Computed values

CrCoIr6 (P4/mmm, no. 123); r2SCAN; spectral reflectance R(λ) at 450 nm: 71 %; spectral reflectance R(λ) at 550 nm: 68 %; spectral reflectance R(λ) at 633 nm: 68 %; spectral reflectance R(λ) at 650 nm: 69 %
LaYBiO2 (I4mm, no. 107); r2SCAN; spectral reflectance R(λ) at 450 nm: 18 %; spectral reflectance R(λ) at 550 nm: 11 %; spectral reflectance R(λ) at 633 nm: 51 %; spectral reflectance R(λ) at 650 nm: 55 %
Ca2IrCu (Amm2, no. 38); r2SCAN; spectral reflectance R(λ) at 450 nm: 44 %; spectral reflectance R(λ) at 550 nm: 50 %; spectral reflectance R(λ) at 633 nm: 53 %; spectral reflectance R(λ) at 650 nm: 52 %
La4Ni2InGe4 (C2/m, no. 12); r2SCAN; spectral reflectance R(λ) at 450 nm: 49 %; spectral reflectance R(λ) at 550 nm: 50 %; spectral reflectance R(λ) at 633 nm: 53 %; spectral reflectance R(λ) at 650 nm: 53 %
CaZrZn2 (P4/mmm); r2SCAN; spectral reflectance R(λ) at 450 nm: 51 %; spectral reflectance R(λ) at 550 nm: 54 %; spectral reflectance R(λ) at 633 nm: 53 %; spectral reflectance R(λ) at 650 nm: 52 %
Li4ZnAl3 (P-4m2, no. 115); r2SCAN; spectral reflectance R(λ) at 450 nm: 60 %; spectral reflectance R(λ) at 550 nm: 53 %; spectral reflectance R(λ) at 633 nm: 47 %; spectral reflectance R(λ) at 650 nm: 45 %
Co5Pt4 (I4/mmm, no. 139); r2SCAN; spectral reflectance R(λ) at 450 nm: 65 %; spectral reflectance R(λ) at 550 nm: 66 %; spectral reflectance R(λ) at 633 nm: 67 %; spectral reflectance R(λ) at 650 nm: 68 %
LaNiAlN (P4/nmm, no. 129); r2SCAN; spectral reflectance R(λ) at 450 nm: 34 %; spectral reflectance R(λ) at 550 nm: 32 %; spectral reflectance R(λ) at 633 nm: 31 %; spectral reflectance R(λ) at 650 nm: 31 %
Sr2Pd3CuGe4 (P-4m2, no. 115); r2SCAN; spectral reflectance R(λ) at 450 nm: 40 %; spectral reflectance R(λ) at 550 nm: 42 %; spectral reflectance R(λ) at 633 nm: 56 %; spectral reflectance R(λ) at 650 nm: 54 %
Co3Zn4 (I4/mmm); r2SCAN; spectral reflectance R(λ) at 450 nm: 56 %; spectral reflectance R(λ) at 550 nm: 59 %; spectral reflectance R(λ) at 633 nm: 58 %; spectral reflectance R(λ) at 650 nm: 60 %
CaMg3Zn4 (Pmma, no. 51); r2SCAN; spectral reflectance R(λ) at 450 nm: 78 %; spectral reflectance R(λ) at 550 nm: 81 %; spectral reflectance R(λ) at 633 nm: 81 %; spectral reflectance R(λ) at 650 nm: 81 %
BaIn4Ga2 (Cmmm); r2SCAN; spectral reflectance R(λ) at 450 nm: 73 %; spectral reflectance R(λ) at 550 nm: 72 %; spectral reflectance R(λ) at 633 nm: 73 %; spectral reflectance R(λ) at 650 nm: 73 %
Mg2Rh5ZnP2 (P4/mbm, no. 127); r2SCAN; spectral reflectance R(λ) at 450 nm: 48 %; spectral reflectance R(λ) at 550 nm: 52 %; spectral reflectance R(λ) at 633 nm: 55 %; spectral reflectance R(λ) at 650 nm: 55 %
BaSrPt2As2 (P-3m1, no. 164); r²SCAN+rVV10; spectral reflectance R(λ) at 450 nm: 37 %; spectral reflectance R(λ) at 550 nm: 43 %; spectral reflectance R(λ) at 633 nm: 57 %; spectral reflectance R(λ) at 650 nm: 58 %
Cu2CoGa (F-43m, no. 216); r2SCAN; spectral reflectance R(λ) at 450 nm: 59 %; spectral reflectance R(λ) at 550 nm: 60 %; spectral reflectance R(λ) at 633 nm: 69 %; spectral reflectance R(λ) at 650 nm: 70 %
Y6AuTe3Se2 (C2/m, no. 12); r²SCAN+rVV10; spectral reflectance R(λ) at 450 nm: 24 %; spectral reflectance R(λ) at 550 nm: 30 %; spectral reflectance R(λ) at 633 nm: 37 %; spectral reflectance R(λ) at 650 nm: 38 %
BaSrPtGa (R3m, no. 160); r²SCAN+rVV10; spectral reflectance R(λ) at 450 nm: 47 %; spectral reflectance R(λ) at 550 nm: 47 %; spectral reflectance R(λ) at 633 nm: 55 %; spectral reflectance R(λ) at 650 nm: 57 %
Sr3InO (C2/m, no. 12); r²SCAN+rVV10; spectral reflectance R(λ) at 450 nm: 30 %; spectral reflectance R(λ) at 550 nm: 45 %; spectral reflectance R(λ) at 633 nm: 44 %; spectral reflectance R(λ) at 650 nm: 47 %
V5RhGe2 (P-4m2); r2SCAN; spectral reflectance R(λ) at 450 nm: 59 %; spectral reflectance R(λ) at 550 nm: 61 %; spectral reflectance R(λ) at 633 nm: 63 %; spectral reflectance R(λ) at 650 nm: 64 %
Sc4AgAl3 (I4/mmm, no. 139); r2SCAN; spectral reflectance R(λ) at 450 nm: 51 %; spectral reflectance R(λ) at 550 nm: 53 %; spectral reflectance R(λ) at 633 nm: 57 %; spectral reflectance R(λ) at 650 nm: 58 %
ZrPdAl (Cmcm); r2SCAN; spectral reflectance R(λ) at 450 nm: 47 %; spectral reflectance R(λ) at 550 nm: 49 %; spectral reflectance R(λ) at 633 nm: 55 %; spectral reflectance R(λ) at 650 nm: 55 %
ZrWSi (Pnma, no. 62); r2SCAN; spectral reflectance R(λ) at 450 nm: 48 %; spectral reflectance R(λ) at 550 nm: 52 %; spectral reflectance R(λ) at 633 nm: 52 %; spectral reflectance R(λ) at 650 nm: 52 %
AgAu4Zn8 (Pmm2, no. 25); r2SCAN; spectral reflectance R(λ) at 450 nm: 67 %; spectral reflectance R(λ) at 550 nm: 71 %; spectral reflectance R(λ) at 633 nm: 72 %; spectral reflectance R(λ) at 650 nm: 72 %
PrMn7O12 (C2/m, no. 12); r²SCAN+U; spectral reflectance R(λ) at 450 nm: 13 %; spectral reflectance R(λ) at 550 nm: 11 %; spectral reflectance R(λ) at 633 nm: 11 %; spectral reflectance R(λ) at 650 nm: 13 %
CaYMg14 (P4/mmm); r2SCAN; spectral reflectance R(λ) at 450 nm: 77 %; spectral reflectance R(λ) at 550 nm: 79 %; spectral reflectance R(λ) at 633 nm: 80 %; spectral reflectance R(λ) at 650 nm: 81 %
La2NiAl6Si4 (R-3m, no. 166); r2SCAN; spectral reflectance R(λ) at 450 nm: 47 %; spectral reflectance R(λ) at 550 nm: 45 %; spectral reflectance R(λ) at 633 nm: 49 %; spectral reflectance R(λ) at 650 nm: 50 %
LaCoBN (P4/nmm, no. 129); r2SCAN; spectral reflectance R(λ) at 450 nm: 39 %; spectral reflectance R(λ) at 550 nm: 46 %; spectral reflectance R(λ) at 633 nm: 44 %; spectral reflectance R(λ) at 650 nm: 44 %
Sr2Cu6Zn3 (R-3c); r2SCAN; spectral reflectance R(λ) at 450 nm: 59 %; spectral reflectance R(λ) at 550 nm: 68 %; spectral reflectance R(λ) at 633 nm: 68 %; spectral reflectance R(λ) at 650 nm: 68 %
YbSi2 (P6/mmm); r2SCAN; spectral reflectance R(λ) at 450 nm: 55 %; spectral reflectance R(λ) at 550 nm: 70 %; spectral reflectance R(λ) at 633 nm: 73 %; spectral reflectance R(λ) at 650 nm: 71 %
Zr5Te (C2/m, no. 12); r2SCAN; spectral reflectance R(λ) at 450 nm: 52 %; spectral reflectance R(λ) at 550 nm: 56 %; spectral reflectance R(λ) at 633 nm: 60 %; spectral reflectance R(λ) at 650 nm: 60 %
Nb5Sb4 (I4/m, no. 87); r2SCAN; spectral reflectance R(λ) at 450 nm: 46 %; spectral reflectance R(λ) at 550 nm: 48 %; spectral reflectance R(λ) at 633 nm: 50 %; spectral reflectance R(λ) at 650 nm: 50 %
LaMnCuSi2 (I-4m2, no. 119); r2SCAN; spectral reflectance R(λ) at 450 nm: 46 %; spectral reflectance R(λ) at 550 nm: 48 %; spectral reflectance R(λ) at 633 nm: 50 %; spectral reflectance R(λ) at 650 nm: 50 %